First-principles data

We ran r²SCAN on an interstitial carbon atom in HfZrO₄ (HZO) in P2₁, monoclinic (atomically ordered alloy) and found that its r_min(C–O), charge state q = +4 is 1.28 Å, its r_min(C–O), charge state q = +2 is 1.29 Å, its r_min(C–O), charge state q = -1 is 1.38 Å and its r_min(C–O), charge state q = -2 is 1.47 Å.